First-principles data

Formula  System  Method  Remark  Total energy difference with respect to the Pca2_1 ferroelectric film [meV per formula unit]
antipolar orthorhombic (Pbca) Hf0.5Zr0.5O2 with Gd on 12.5% of the cation sites and compensating vacancies on 3.12% of the O sites  clamped to the polar phase's (111) plane at 0% biaxial strain, in its own lowest orientation, one quasi-random Hf14Zr14Gd4O62 cell  r2SCAN  not checked against measurements  -1.0
antipolar orthorhombic (Pbca) HfO2 with Gd on 6.25% of the cation sites and compensating vacancies on 1.56% of the O sites  clamped to the polar phase's (111) plane at -3% biaxial strain, in its own lowest orientation, one quasi-random Hf30Gd2O63 cell  r²SCAN+rVV10  not checked against measurements  -17.0